Simulation summary

We ran r²SCAN+rVV10 on Al2SSe2 quintuple layer of α-In2Se3 type (Se-Al-Se-Al-S from the top) (relaxation started from the polar configuration with the tetrahedral metal site below the octahedral one) (remark: not checked against measurements; another form is lower than the polar one) and found that its valence band maximum at 0.20 of the way from Γ to M relative to the upper vacuum level is -6.687 eV and its vacuum-aligned CBM at M (top-side vacuum reference) is -5.109 eV. When an AbbA BcA-stacked parallel MgCl2-on-GaS heterobilayer (registry given bottom first, anions in caps, strained to a shared lattice constant a) is calculated with r²SCAN+rVV10 (remark: not checked against measurements), the valence-band maximum (VBM) energy referenced to the upper vacuum level, at a fraction 0.25 of the path from Γ to K is -6.347 eV, the contribution of layer 1 from the bottom to the valence band maximum is 98 %, the contribution of layer 2 from the bottom to the valence band maximum is 2 %, the vacuum-aligned CBM at M (top-side vacuum reference) is -3.623 eV, the share of the CBM partial charge density in layer 1 from the bottom is 99 % and the share of the CBM partial charge density in layer 2 from the bottom is 1 %. We ran r²SCAN+rVV10 on a two-layer stack of CdI2-type ZnBr2 atop ZrSe2 in antiparallel AbC AcB order (registry given bottom first, anions in caps, strained to a shared lattice constant a) (remark: not checked against measurements) and found that its valence band maximum at the Γ point with respect to the top-surface vacuum level is -5.818 eV, its contribution of layer 1 from the bottom to the valence band maximum is 100 %, its contribution of layer 2 from the bottom to the valence band maximum is 0.00 %, its vacuum-aligned CBM at M (top-side vacuum reference) is -5.072 eV, its share of the CBM partial charge density in layer 1 from the bottom is 100 % and its share of the CBM partial charge density in layer 2 from the bottom is 0.00 %. When a bilayer of WSSe (Se-W-S from the bottom) on WSSe (S-W-Se from the bottom) in AbA BcB stacking (under a vertical pressure of 8 GPa, sites lettered from the bottom, anions in capitals) is calculated with r²SCAN+rVV10 (remark: not checked against measurements), the valence band maximum at the Γ point with respect to the top-surface vacuum level is -5.578 eV, the contribution of layer 1 from the bottom to the valence band maximum is 43 %, the contribution of layer 2 from the bottom to the valence band maximum is 57 %, the conduction band minimum at K relative to the top vacuum level is -4.375 eV, the share of the CBM partial charge density in layer 1 from the bottom is 100 % and the share of the CBM partial charge density in layer 2 from the bottom is 0.00 %. When CuAlP2S6 (monolayer, CuInP2S6-type) (up-polarized, optimized from a polar initial structure) is calculated with HSE06 on r²SCAN+rVV10 geometries (remark: not checked against measurements; another form is lower than the polar one), the VBM at K relative to the vacuum level above is -6.382 eV and the E_CBM(Γ) − E_vac (top side) is -3.007 eV. We ran DFT-r2SCAN on monolayer AlInTe3 in the α-In2Se3 structure with atomic sequence Te–Al–Te–In–Te from bottom to top (relaxation started from the polar configuration with the tetrahedral metal site below the octahedral one) (remark: not checked against measurements; another form is lower than the polar one) and found that its E_VBM − E_vac (top side) is -5.672 eV and its CB edge position vs. top vacuum level is -4.741 eV. We ran rev-vdW-DF2 with spin-orbit coupling on the parallel AbC BccB stacking of a GaSe-prototype InS layer on a SnSe2 layer (registry given bottom first, anions in caps, strained to a shared lattice constant a) (remark: not checked against measurements) and found that its valence band maximum at the Γ point with respect to the top-surface vacuum level is -6.148 eV, its contribution of layer 1 from the bottom to the valence band maximum is 100 %, its contribution of layer 2 from the bottom to the valence band maximum is 0.00 %, its vacuum-aligned CBM at M (top-side vacuum reference) is -5.493 eV, its share of the CBM partial charge density in layer 1 from the bottom is 96 % and its share of the CBM partial charge density in layer 2 from the bottom is 4 %. When an α-In2Se3-type monolayer of GaInTe3 (Te-Ga-Te-In-Te from the bottom) (the polar form is the one with its fourfold metal below, in the reversed form with its fourfold metal above, on the polar form's lattice) is calculated with DFT-r2SCAN (remark: not checked against measurements; the reversed form is unstable), the E_VBM − E_vac (top side) is -4.837 eV and the CB edge position vs. top vacuum level is -4.295 eV. When a parallel heterobilayer of MgCl2 on HfS2 with AbC AbC stacking (registry given bottom first, anions in caps, strained to a shared lattice constant a) is calculated with HSE06 on r²SCAN+rVV10 geometries (remark: not checked against measurements), the valence band maximum at the Γ point with respect to the top-surface vacuum level is -6.944 eV, the contribution of layer 1 from the bottom to the valence band maximum is 100 %, the contribution of layer 2 from the bottom to the valence band maximum is 0.00 %, the vacuum-aligned CBM at M (top-side vacuum reference) is -4.870 eV, the share of the CBM partial charge density in layer 1 from the bottom is 100 % and the share of the CBM partial charge density in layer 2 from the bottom is 0.00 %. When an SnS-type monolayer of SnSiTe2 (Si and Te above, Sn and Te below) (after relaxation of an initially polar structure) is calculated with DFT-r2SCAN (remark: not checked against measurements; another form is lower than the polar one), the E_VBM − E_vac (top side) is -4.641 eV and the CB edge position vs. top vacuum level is -3.792 eV. We ran optB86b-vdW on a bilayer of SnSSe (Se-Sn-S from the bottom) on SnS2 in AbC AbC stacking (sites lettered from the bottom, anions in capitals, strained to a common lattice) (remark: not checked against measurements) and found that its E_VBM − E_vac (top side) is -6.340 eV and its CB edge position vs. top vacuum level is -5.663 eV. When a 6-layer stack of BN in Ab Ca Ab Ca Ab Bc stacking (sites lettered from the bottom, anions in capitals) is calculated with r²SCAN+rVV10 (remark: not checked against measurements), the VBM at K relative to the vacuum level above is -5.891 eV, the contribution of layer 1 from the bottom to the valence band maximum is 0.00 %, the contribution of layer 2 from the bottom to the valence band maximum is 57 %, the contribution of layer 3 from the bottom to the valence band maximum is 0.00 %, the contribution of layer 4 from the bottom to the valence band maximum is 43 % and the contribution of layer 5 from the bottom to the valence band maximum is 0.00 %. When a bilayer of GaSe-type In2SeTe (Se-In-In-Te from the bottom) in AbbA BaaB stacking (stacking listed bottom to top, anions in uppercase) is calculated with optB86b-vdW (remark: not checked against measurements), the E_VBM − E_vac (top side) is -5.250 eV and the CB edge position vs. top vacuum level is -4.464 eV. When a bilayer of HfSSe (S-Hf-Se from the bottom) on HfS2 in AbC BaC stacking (sites lettered from the bottom, anions in capitals, strained to a common lattice) is calculated with optB86b-vdW (remark: not checked against measurements), the E_VBM − E_vac (top side) is -5.790 eV and the CB edge position vs. top vacuum level is -5.298 eV. When a bilayer of α-In2Se3-type Ga2Te3 (fourfold side up) on α-In2Se3-type Ga2Te3 (fourfold side down) in AbBcA CaBbC stacking (sites lettered from the bottom, anions in capitals) is calculated with optB86b-vdW (remark: not checked against measurements; rough, as the gap is nearly or fully closed; a layer's own planes slip at some shifts, so it may keep its form only by symmetry), the E_VBM − E_vac (top side) is -4.460 eV and the CB edge position vs. top vacuum level is -4.610 eV. We ran DFT (LDA) on an α-In2Se3-type monolayer of In2O3 (relaxed from a polar start, fourfold metal below and sixfold above) (remark: not checked against measurements; another form is lower than the polar one) and found that its E_VBM − E_vac (top side) is -8.266 eV and its CB edge position vs. top vacuum level is -7.939 eV. We ran r²SCAN+rVV10 on 6-layer WS2 in the AbA–BcB–CaC–AbA–BcB–AbA stacking order (bottom to top) (stacking listed bottom to top, anions in uppercase) (remark: not checked against measurements) and found that its valence band maximum at the Γ point with respect to the top-surface vacuum level is -5.311 eV, its contribution of layer 1 from the bottom to the valence band maximum is 0.00 %, its contribution of layer 2 from the bottom to the valence band maximum is 3 %, its contribution of layer 3 from the bottom to the valence band maximum is 15 %, its contribution of layer 4 from the bottom to the valence band maximum is 35 % and its contribution of layer 5 from the bottom to the valence band maximum is 38 %. We ran rev-vdW-DF2 on the parallel AbC BccB stacking of a GaSe-prototype AlS layer on a PtS2 layer (registry given bottom first, anions in caps, strained to a shared lattice constant a) (remark: not checked against measurements) and found that its E_VBM − E_vac (top side) is -6.128 eV and its CB edge position vs. top vacuum level is -4.653 eV.